H at an interstitial site in scheelite-type BaMoO4 (at the allowed chemical potentials that minimize its formation energy) was studied in r2SCAN with HSE06 band edges (remark: further charges may be stable), where its formation energy (EF = Eg/2) equals 0.77 eV.
Within HSE, the (100) surface of SiSe2 (P21/c) (ending in Se over Se and Si, from the bulk band edges) is found to have a conduction band minimum below the vacuum level of 3.3 eV.
Within r²SCAN, an isolated Si solute atom in AlB2-type ScB2 (P6/mmm) (remark: it replaces B; with a chemical potential of -1.35 eV for the replaced atom) is found to have an E_sol relative to the pure solute element of -0.23 eV.
Within HSE, F at the O position in Bi6HfO8(PO4)2 (C2) (2b position, fractional coordinates 0, 0.76, 0.5) (remark: further charges may be stable) is found to have an ε(+1/−1) − Ev of 3.87 eV and an Ec − ε(+1/−1) of 0.25 eV.
Al at the Si position in SiO2 (C2221) (at the allowed chemical potentials that minimize its formation energy) was studied in r2SCAN with HSE06 band edges (remark: further charges may be stable), where its formation energy (EF = Eg/2) equals 0.59 eV.
Within HSE, a (010)-oriented surface of Na3Th(PO4)(P2O7) (P-1) (O termination above half a layer of Na and O, from the bulk band edges) is found to have an ionization energy of 7.9 eV.
Vanadium at the In position in wurtzite InP (at the allowed chemical potentials that minimize its formation energy) was studied in r2SCAN+rVV10 with HSE06 band edges, where its formation energy in the +2 charge state with the Fermi level at the valence band maximum equals 1.73 eV, its formation energy in the +1 charge state with the Fermi level at the valence band maximum equals 1.49 eV, its formation energy in the 0 charge state with the Fermi level at the valence band maximum equals 1.56 eV, its formation energy in the -1 charge state with the Fermi level at the valence band maximum equals 3.05 eV and its formation energy in the -2 charge state with the Fermi level at the valence band maximum equals 5.36 eV.
Within r2SCAN+rVV10, the Y4CuTe2Se(111) surface (P2/m) (Y termination above Y and CuTe2Se) is found to have a work function of 3.2 eV.
Within r²SCAN, the Hf vacancy in HfO2 (Pca21) (remark: v_Hf(-4) may not be converged; v_Hf can rearrange into a lower defect) is found to have a metastable ε(−3/−4) − Ev of 1.10 eV.
Mg at the Cu position in Cu4Zr7S16 (R3m) (3a position with (x, y, z) = (0, 0, 0.29)) was studied in r2SCAN with HSE06 band edges (remark: Its formation energy is below zero at every Fermi level, so either the crystal takes up this defect in bulk, or a competing phase that would limit it isn't listed), where its ε(+1/0) − Ev equals 1.08 eV and its donor ionization energy (+1/0) equals 0.01 eV.
The O vacancy in C20H14O2 (P-1) was studied in r2SCAN+rVV10 with HSE06 band edges, where its ε(+1/0) − Ev equals 1.19 eV and its donor ionization energy (+1/0) equals 2.39 eV.
H at an interstitial site in K3(CO3)F (R-3c) (at the allowed chemical potentials that minimize its formation energy) was studied in r2SCAN with HSE06 band edges, where its formation energy in the +1 charge state with the Fermi level at the valence band maximum equals -0.84 eV, its formation energy in the 0 charge state with the Fermi level at the valence band maximum equals 3.14 eV and its formation energy in the -1 charge state with the Fermi level at the valence band maximum equals 5.69 eV.
Within HSE, the complex formed by Al at the Hf position and C at the O position in HfZrO4 (Pc) (chemically ordered alloy) is found to have an ε(+3/0) − Ev of 3.44 eV, an Ec − ε(+3/0) of 2.14 eV, an ε(0/−3) − Ev of 3.56 eV and an Ec − ε(0/−3) of 2.02 eV.
Within r2SCAN+rVV10, the CsCl-type CsI(211) surface (Pm-3m) (CsI termination above CsI) is found to have an unoccupied surface-state position below the conduction band edge of 0.11 eV and a scalar surface stress ½ Tr f (positive if tensile) of 0.1 N/m.
Within r2SCAN+rVV10, the neutral S vacancy in Ba5In4Te4S7 (Imm2) (S-rich growth, Wyckoff site 2b at x = 0, y = 0.5, z = 0.18) is found to have a formation energy before geometry optimization of 3.20 eV and a net magnetic moment change Δμ of 0.0 μB.
the NaCl-type ErP(100) surface (ErP termination above ErP) was studied in r²SCAN, where its scalar surface stress ½ Tr f (positive if tensile) equals 1.5 N/m.
Within r2SCAN with HSE06 band edges, Sn at the Ge position in GeSi7 (P-43m) (at the allowed chemical potentials that minimize its formation energy) is found to have a formation energy in the 0 charge state with the Fermi level at the valence band maximum of 0.59 eV.
The random-alloy phase of Sc0.25Cr0.75N (Fm-3m) was studied in r²SCAN, where its mixing energy per atom (ΔE_mix) equals 19.2 meV per atom, its symmetric Margules parameter W equals 0.205 eV per shared site, its mass density equals 5.63 g/cc and its excess volume over the linear Vegard interpolation between end members equals 0.1 %.
Within HSE, Mn at the Sc position in C-type Sc2O3 (crystallographic site 24d, x/a = 0.29, y/b = 0, z/c = 0.25) is found to have a ZPL for capture of a valence-band hole (initial charge state -1) of 3.00 eV, a lattice reorganization energy λ (h⁺ capture, initial q = -1) of 1.45 eV, an average phonon energy for hole capture in charge state -1 of 62 meV, a HR factor S, lower limit (h⁺ capture, charge state -1) of 23.6, a classical barrier for nonradiative hole capture in charge state -1 of 0.41 eV and a vertical emission energy for radiative hole capture by the -1 state of 1.54 eV.
N at the S position in PtP2S6 (C2) (Wyckoff position 4c at (0.24, -0.0, 0.76)) was studied in r2SCAN+rVV10 with HSE06 band edges (remark: further charges may be stable), where its acceptor ionization energy (0/−1) equals 1.01 eV and its Ec − ε(0/−1) equals 0.90 eV.
Within r2SCAN with HSE06 band edges, La at the Ba position in BaZnPF (P4/nmm) (at the allowed chemical potentials that minimize its formation energy) (remark: further charges may be stable) is found to have a formation energy (EF = Eg/2) of -0.46 eV.
The complex formed by Be at the Ga position and Sn at the Ga position in beta-Ga2O3 was studied in HSE, where its ε(+1/0) − Ev equals 0.82 eV and its donor ionization energy (+1/0) equals 3.37 eV.
Within HSE, the complex formed by C at the O position and Sn at the In position in bixbyite In2O3 (remark: C_O–Sn_In(+5) may not be converged; C_O(+6) may not be converged) is found to have a binding energy (Fermi energy at mid-gap, positive means attraction) of -0.85 eV.
AgNb2F12 (P-1) was studied in HSE, where its computed Eg (monolayer) equals 3.30 eV.